TaNbAl2 in P4/mmm was studied in DFT-r2SCAN, where its imaginary dielectric function ε2 (interband only) at 3 eV equals 13 and its imaginary dielectric function ε2 (interband only) at 5 eV equals 6.9.